Simulation summary

When Cu5Co3Ni6 in Cm is calculated with DFT-r2SCAN, the average volume per atom is 10.9 A^3/atom. When Pt7Cu5 in C2/m is calculated with DFT-r2SCAN, the average volume per atom is 13.9 A^3/atom. We ran DFT-HSE06 on RbTlIn2I3Cl in Pm and found that its average volume per atom is 44.2 A^3/atom. When LiNbRhIn in F-43m is calculated with r2SCAN+SOC, the average volume per atom is 15.7 A^3/atom. We ran DFT-PBEsol on PtNiAl3 in P3m1 and found that its average volume per atom is 14.7 A^3/atom. We ran OFR2 on In4Bi3Sb in I4mm and found that its average volume per atom is 29.5 A^3/atom. When Cs2IrCl4Br2 in I4/mmm is calculated with MACE-MPA-0 (machine-learned potential), the average volume per atom is 34.9 A^3/atom. When La6RhCo in R-3 is calculated with SevenNet-0 (machine-learned potential), the average volume per atom is 32.4 A^3/atom. When Ta3NbNi8Cu4 in Fmm2 is calculated with DFT-PBEsol, the average volume per atom is 12.2 A^3/atom. We ran DFT-PBEsol on Ba2CaO3 in Immm and found that its average volume per atom is 18.2 A^3/atom. We ran SevenNet-0 (machine-learned potential) on Sc4Pt2Ag in R-3m and found that its average volume per atom is 20.3 A^3/atom. We ran DFT-r2SCAN on Y6RuRh5 in Cmmm and found that its average volume per atom is 19.8 A^3/atom.